Simulation summary

With ωB97M-V//ωB97X-D3(BJ), we obtain for the gas-phase dissociation MoO2Cl2(NMe3) → MoOCl2(NMe3) + O (remark: not checked against measurements; a ground state's spin is unsure) a D_0 of 5.25 eV. Calculations on MnI(CO)4 → Mn(CO)4 + I (gas phase) with PBE0-D3(BJ)//ωB97X-D3(BJ) (remark: not checked against measurements; a ground state's spin is unsure) yield a D_0 of 2.72 eV. With CCSD(T)//ωB97X-D3(BJ), we obtain for the reaction (COF)2(g) → 2 FCO(g) (parent molecule: oxalyl fluoride) (remark: not checked against measurements) a D_0 of 3.64 eV. With PBE0-D3(BJ)//ωB97X-D3(BJ), we obtain for the gas-phase dissociation CH3C≡CH → CH2C≡CH + H (parent molecule: propyne) (remark: not checked against measurements) a D_0 of 3.67 eV. With r2SCAN-D4//ωB97X-D3(BJ), we obtain for the reaction Sc(SH)2(g) → Sc(SH)(g) + SH(g) (remark: not checked against measurements; a ground state's spin is unsure) a D_0 of 3.84 eV. With PBE0-D3(BJ)//ωB97X-D3(BJ), we obtain for the gas-phase dissociation IrCp(CO)(PF3) → IrCp(PF3) + CO (remark: not checked against measurements; a ground state's spin is unsure) a D_0 of 3.21 eV. With PBE0-D3(BJ)//ωB97X-D3(BJ), we obtain for the reaction CF3SO3H(g) → CF3SO2(g) + OH(g) (parent molecule: trifluoromethanesulfonic acid) (remark: not checked against measurements) a D_0 of 3.61 eV. Calculations on CHCl2Br → CCl2Br + H (gas phase) with PBE0-D3(BJ)//ωB97X-D3(BJ) (remark: not checked against measurements) yield a D_0 of 3.75 eV. With r2SCAN-D4//ωB97X-D3(BJ), we obtain for the gas-phase dissociation AcOnBu → CH3C(O)OCH2 + nPr (parent molecule: butyl acetate) (remark: not checked against measurements; a structure keeps a stray imaginary mode) a D_0 of 3.35 eV. Calculations on MgH2 → MgH + H (gas phase) with r2SCAN-D4//ωB97X-D3(BJ) (remark: not checked against measurements) yield a D_0 of 2.84 eV. Calculations on the gas-phase dissociation BCl2(OtBu) → BCl(OtBu) + Cl with ωB97M-V//ωB97X-D3(BJ) (remark: not checked against measurements) yield a D_0 of 5.16 eV. With PBE0-D3(BJ)//ωB97X-D3(BJ), we obtain for the gas-phase dissociation SiH2(OSiMe3) → SiH2 + OSiMe3 (remark: not checked against measurements) a D_0 of 4.54 eV. Calculations on MoSCl2 → MoSCl + Cl (gas phase) with r2SCAN-D4//ωB97X-D3(BJ) (remark: not checked against measurements) yield a D_0 of 4.22 eV. Calculations on the gas-phase dissociation GeH2(SiH3) → GeH2 + SiH3 with ωB97M-V//ωB97X-D3(BJ) (remark: not checked against measurements) yield a D_0 of 2.02 eV. Calculations on the reaction SnH2(AsH3)(g) → SnH2(g) + AsH3(g) with ωB97M-V//ωB97X-D3(BJ) (remark: not checked against measurements) yield a D_0 of 0.45 eV. With CCSD(T)//ωB97X-D3(BJ), we obtain for the gas-phase dissociation SiH2Et → SiH2 + C2H5 (remark: not checked against measurements) a D_0 of 2.57 eV. With r2SCAN-D4//ωB97X-D3(BJ), we obtain for the gas-phase dissociation ZnHI → ZnH + I (remark: not checked against measurements) a D_0 of 3.40 eV. Calculations on the gas-phase dissociation SiMe2(OSiMe3)2 → (CH3)3SiOSi(CH3)OSi(CH3)3 + CH3 (parent molecule: octamethyltrisiloxane) with B2GP-PLYP-D3(BJ)//ωB97X-D3(BJ) (remark: not checked against measurements) yield a D_0 of 3.98 eV. With ωB97M-V//ωB97X-D3(BJ), we obtain for the gas-phase dissociation PbMe2 → PbMe + CH3 (remark: not checked against measurements) a D_0 of 1.88 eV. Calculations on the gas-phase dissociation AlCl2(hfac) → AlCl2 + hfac (hfac: hexafluoroacetylacetonato) with ωB97M-V//ωB97X-D3(BJ) (remark: not checked against measurements) yield a D_0 of 5.95 eV. With ωB97M-V//ωB97X-D3(BJ), we obtain for the gas-phase dissociation IrCp(OH2) → Ir(OH2) + Cp (remark: not checked against measurements; includes a large, rough spin-orbit shift; a ground state's spin is unsure) a D_0 of 3.44 eV. Calculations on CHFBr2 → CFBr2 + H (gas phase) with CCSD(T)//ωB97X-D3(BJ) (remark: not checked against measurements) yield a D_0 of 4.11 eV. With r2SCAN-D4//ωB97X-D3(BJ), we obtain for the gas-phase dissociation RuCpH(CO) → RuCpH + CO (remark: not checked against measurements) a D_0 of 2.54 eV. With B2GP-PLYP-D3(BJ)//ωB97X-D3(BJ), we obtain for TiHCl → TiH + Cl (gas phase) (remark: not checked against measurements) a D_0 of 4.92 eV.